We ran LAK on r2SCAN geometries on a Zn atom (neighbours O at 1.93, 1.95, 2.01 and 2.03 Å; nearest metal Zn at 2.81 Å; 2.49 Å from the defect) at an O vacancy (charge +1; the missing O was bonded to 2 In and 1 Ga; nearest metals In at 1.6 Å, Ga at 1.9 Å, Zn at 2.5 Å, In at 2.8 Å and Ga at 3.0 Å) in low-density amorphous structure of InGaZnO₄ at 4.75 grams per cubic centimetre (remark: not checked against measurements; a learned potential made the glass; the isotropic part lacks core polarization; this form is never the stable one in HSE06) and found that its isotropic ⁶⁷Zn hyperfine coupling constant is -15.1 MHz, its principal ⁶⁷Zn hyperfine coupling constant of smallest magnitude is -12.7 MHz, its ⁶⁷Zn hyperfine principal value (intermediate in magnitude) is -15.1 MHz and its zinc-67 principal hyperfine parameter A of largest magnitude is -17.6 MHz.